Simulation summary

monoclinic HfO2 (P21/c), In on Hf's site next to interstitial Li, charge +1, spin 1/2, about C1 symmetry, nucleus: Hf with 7 O at 2.07 to 2.19 Å, 2.16 Å from the atom with the most spin
functional: DD-PBE0 on HSE06 geometries
atomic spin population (Voronoi partitioning): -0.017 electrons

4H-silicon carbide, defect pair of vanadium on the Si site and a native C interstitial, 4H polytype, charge +2, spin 1/2, on the quasi-cubic site of Si, about Cs symmetry, nucleus: Si with 4 C at 1.86 to 1.92 Å, 3.55 Å from the atom with the most spin, mean of 2 alike
functional: DD-PBE0 on HSE06 geometries
atomic spin population (Voronoi partitioning): 0.032 electrons

cubic yttrium oxide (Ia-3), Zr on the Y site, charge 0, spin 1/2, on the Y site with 6 O at a mean 2.28 Å, about C3 symmetry, nucleus: Zr with 6 O at 2.17 to 2.25 Å, part of the defect and with the most spin
functional: PBEsol on HSE06 geometries
atomic spin population (Voronoi partitioning): 0.387 electrons

A-type lanthanum oxide, Cr on the La site, charge 0, spin 3/2, about Cs symmetry, nucleus: La with 7 O at 2.36 to 2.80 Å, 3.97 Å from the atom with the most spin, mean of 2 alike
functional: PBEsol on HSE06 geometries
atomic spin population (Voronoi partitioning): 0.010 electrons

zinc-blende Si0.5Ge0.5, Ag on the Si site, an ordered alloy, charge -1, spin 1, about C3v symmetry, nucleus: Si with 4 Ge at 2.39 to 2.41 Å, 3.9 Å from the atom with the most spin, mean of 6 alike
functional: PBEsol on HSE06 geometries
remark: the ground state is unsure
atomic spin population (Voronoi partitioning): 0.041 electrons

wurtzite AlN (P63mc), Hf on Al's site next to Zr on Al's site, charge +1, spin 1/2, about C1 symmetry, nucleus: Hf with 4 N at 2.03 to 2.08 Å, part of the defect, 3.05 Å from the atom with the most spin
functional: PBEsol on HSE06 geometries
atomic spin population (Voronoi partitioning): 0.243 electrons

α-quartz germanium dioxide (P3_121), Hf on the Ge site, charge +1, spin 1/2, about C1 symmetry, nucleus: Hf with 4 O at 1.90 to 2.11 Å, part of the defect, 2.11 Å from the atom with the most spin
functional: r²SCAN on HSE06 geometries
atomic spin population (Voronoi partitioning): -0.023 electrons

β-Si3N4 (P63/m), C on N's site next to Si on N's site, charge +1, spin 1/2, on the N site with 3 Si at a mean 1.73 Å and the N site with 3 Si at a mean 1.73 Å, about C1 symmetry, nucleus: Si with 1 C at 1.88 Å and 3 Si at 2.21 to 2.32 Å, part of the defect and with the most spin
functional: PBEsol on HSE06 geometries
remark: this charge is never the stable one
atomic spin population (Voronoi partitioning): 0.295 electrons

rutile SnO2 (P42/mnm), Mn on Sn's site, charge -1, spin 2, about C2h symmetry, nucleus: Mn with 6 O at 1.95 to 2.12 Å, part of the defect and with the most spin
functional: HSE06
atomic spin population (Voronoi partitioning): 3.812 electrons
atomic s spin population ρ_s (PAW sphere): 0.019 electrons
net p-electron spin within the atom's projector augmented-wave sphere: 0.025 electrons
integrated d spin density inside the atomic PAW sphere: 3.747 electrons

zinc-blende gallium phosphide (F-43m), O–vacancy complex (O(P)–v(Ga)), charge -1, spin 1/2, about C1 symmetry, nucleus: P with 4 Ga at 2.36 to 2.41 Å, 7.44 Å from the atom with the most spin
functional: r²SCAN on HSE06 geometries
atomic spin population (Voronoi partitioning): 0.035 electrons

ordered Hf0.5Zr0.5O2 (Pc), La–Ta complex (La(Hf)–Ta(Hf)), polar orthorhombic phase, Hf and Zr in alternate (001) planes, charge -1, spin 1/2, about C1 symmetry, nucleus: Hf with 7 O at 2.04 to 2.27 Å, 5.11 Å from the atom with the most spin
functional: r²SCAN on HSE06 geometries
atomic spin population (Voronoi partitioning): 0.001 electrons

zinc-blende InP (F-43m), vacancy of In next to interstitial H, charge -1, spin 1/2, about Cs symmetry, nucleus: P with 4 In at 2.56 to 2.57 Å, 4.05 Å from the atom with the most spin
functional: HSE06
atomic spin population (Voronoi partitioning): 0.039 electrons
atomic s spin population ρ_s (PAW sphere): 0.002 electrons
net p-electron spin within the atom's projector augmented-wave sphere: 0.022 electrons

diamond-cubic germanium (Fd-3m), substitutional Pt impurity, at the measured lattice, charge +1, spin 1/2, about C3v symmetry, nucleus: Ge with 4 Ge at 2.44 to 2.46 Å, 4.05 Å from the atom with the most spin, mean of 3 alike
functional: HSE06
remark: sensitive to the k-mesh
atomic spin population (Voronoi partitioning): 0.037 electrons
atomic s spin population ρ_s (PAW sphere): 0.006 electrons
net p-electron spin within the atom's projector augmented-wave sphere: 0.017 electrons
integrated d spin density inside the atomic PAW sphere: 0.001 electrons

monoclinic zirconia, Ni on the Zr site, charge -1, spin 1/2, about C1 symmetry, nucleus: Zr with 7 O at 2.05 to 2.30 Å, 3.8 Å from the atom with the most spin
functional: HSE06
atomic spin population (Voronoi partitioning): -0.001 electrons
atomic s spin population ρ_s (PAW sphere): -0.001 electrons
net p-electron spin within the atom's projector augmented-wave sphere: -0.001 electrons